Calculated properties

Compound & Symmetry & Case & Method & Remark & Calculated band gap [eV] & measured \\
\hline
Cd2SnSe2S2 & Fmm2 & - & hybrid DFT (HSE06) & - & 2.3 & - \\
PbGa$_2$Br$_6$ & R3 & - & rVV10 & - & 2.1 & - \\
Sc$_2$Te & P6$_3$/mmc & - & rMS-RPBEl & - & 0.0 & - \\
ZrScP & P4/nmm & - & HSEsol+SOC & - & 0.0 & - \\
InRh$_2$Fe & P4/mmm & uniaxially strained by -1.5% along [100] & DFT-PBEsol & - & 0.0 & - \\
Al$_3$Pt$_4$Ti & I4/mmm & lattice parameters set to TiRu$_4$Al$_3$ values & hybrid DFT (HSE06) & - & 0.0 & - \\
Al$_2$Sc$_5$N$_7$ & R-3m & - & hybrid DFT (HSE06) & - & 1.3 & - \\
LuBS$_3$ & C2/m & - & r2SCAN+D3(BJ)-ATM+SOC & - & 1.7 & - \\
TaLaBa$_2$O$_6$ & C2/m & - & hybrid DFT (HSE06) & - & 5.1 & - \\
GaAuSe$_2$ & P4$_2$/m & -1% (110) biaxial strain & hybrid DFT (HSE06) & - & 3.4 & - \\
BaPdZnSi & R3m & - & hybrid DFT (HSE06) & - & 0.0 & - \\
barium hexafluorotitanate & R-3m & uniaxially strained by -1.2% along [11-20] & evGW@r2SCAN & - & 10.8 & - \\
wurtzite aluminum phosphide & - & - & DSH & - & 2.8 & AlP (F-43m): band gap = 2.45 eV (300 K, indirect) \\
SnAlNb$_4$C$_2$ & P-6m2 & - & r2SCAN+SOC & - & 0.0 & - \\
Ga$_2$ZrHf$_3$C$_2$ & P3m1 & - & DFT-PBEsol & - & 0.0 & - \\
CaRb$_2$Cl$_2$I$_2$ & I4/mmm & - & DFT (LDA) & - & 4.1 & - \\
GaLiSeS & I2$_1$2$_1$2$_1$ & - & hybrid DFT (HSE06) & - & 3.7 & - \\
HfSiC$_2$ & P6$_3$mc & under 7.5 GPa & WC & - & 0.9 & - \\
Cu4Ni2Sn3Sb3 & R32 & +1% biaxial strain in the (11-20) plane & hybrid DFT (HSE06) & - & 0.0 & - \\
SrLu2S2H4 & I4/mmm & -0.5% uniaxial strain along [100] & AM05 & doubtful: the gap is so narrow that the bands may be crossed or inverted & 0.1 & - \\
Cd$_4$ZnSSe$_4$ & Imm2 & [100]–[010] shear strain: +3% & evGW@r2SCAN & - & 1.7 & - \\
CdMg$_2$O$_3$ & P-3m1 & -0.8% (10-10) biaxial strain & DFT-PBEsol & - & 2.1 & - \\
K2BaSrI6 & R3 & -1.5% biaxial strain in the (0001) plane & DFT-PBEsol & - & 4.2 & - \\
K2Li2MgZnTe4 & Cm & - & DFT (r2SCAN) & - & 1.6 & - \\